First-principles data

formula; symmetry; measured; method; result
BaSiN2; Pnma; -; DFT (r2SCAN); "Ba 5p orbital occupancy per atom 5.9; VBM-referenced center of mass of the occupied Ba 5p partial DOS -12.77 eV; Si 3p orbital occupancy per atom 1.2; VBM-referenced center of mass of the occupied Si 3p partial DOS -5.06 eV; N 2p orbital occupancy per atom 4.6; VBM-referenced center of mass of the occupied N 2p partial DOS -2.87 eV"
cubic TiTaWIr; F-43m, cubic; -; DFT (r2SCAN); E_form -0.52 eV/atom
Hf2Ga; P63/mmc; Hf2Ga (C16 (Al2Cu type), I4/mcm): band gap 0 eV (a metal, no gap); DFT (r2SCAN); computed energy band gap 0.00 eV
Mg4Rh5Sn; P4/mmm; -; DFT (r2SCAN); "Rh 4d orbital occupancy per atom 8.8; normalized first moment of the occupied Rh 4d projected density of states about EF -2.06 eV; Sn 5s orbital occupancy per atom 1.2; normalized first moment of the occupied Sn 5s projected density of states about EF -8.92 eV; Sn 5p orbital occupancy per atom 2.6; normalized first moment of the occupied Sn 5p projected density of states about EF -4.56 eV"